Q: What does r2SCAN meta-GGA give for orthorhombic Ga6Ni6Mg (space group Immm)?
A: The states at the Fermi level is 0.47 per eV per atom.

Q: What does r2SCAN meta-GGA give for monoclinic Ga3AgY3 (space group C2/m)?
A: The states at the Fermi level is 0.49 per eV per atom.

Q: What does r2SCAN meta-GGA give for hexagonal Sn2Ga3CoSc3 (space group P-62m)?
A: The states at the Fermi level is 0.37 per eV per atom.

Q: What does r2SCAN meta-GGA give for tetragonal In16Fe3La4 (space group P4/mmm)?
A: The states at the Fermi level is 0.41 per eV per atom.

Q: What does r2SCAN+rVV10 give for tetragonal Sc2BaAs2 (space group I4/mmm)?
A: The states at the Fermi level is 0.38 per eV per atom.

Q: What does r2SCAN meta-GGA give for rhombohedral Al3FeYb2 (space group R-3m)?
A: The states at the Fermi level is 0.77 per eV per atom.

Task: estimate the r2SCAN meta-GGA result for Ni2IrZn3 (space group P-3m1).
Answer: states at the Fermi level 0.21 per eV per atom

Q: What does r2SCAN+U+rVV10 give for orthorhombic CoTl3Br6 (space group Cmc21)?
A: The states at the Fermi level is 0.59 per eV per atom.

Q: What does r2SCAN meta-GGA give for Ba2Ir3ZnSn4 (space group P-4m2)?
A: The states at the Fermi level is 0.69 per eV per atom.

Q: What does r2SCAN meta-GGA give for tetragonal SnPt6Hf (space group P4/mmm)?
A: The states at the Fermi level is 0.23 per eV per atom.

Task: estimate the r2SCAN meta-GGA result for orthorhombic In3Ir2Ca (space group Cmcm).
Answer: states at the Fermi level 0.53 per eV per atom

Task: estimate the r2SCAN meta-GGA result for monoclinic Pt7Fe3 (space group C2/m).
Answer: states at the Fermi level 0.54 per eV per atom